Simulation summary

compound  space group  functional  remark  magnetic moment per atom [μB/atom]
Ta10HfO25  P-4m2, #115  r2SCAN  the magnetic order is undecided  0.08
elpasolite Cs2NaLaF6  Fm-3m  r2SCAN  -  0.00
As4Te3S3  P-1, #2  r²SCAN+rVV10  -  0.00
UHfZr2N4  R3m  r2SCAN  the magnetic order is undecided  0.26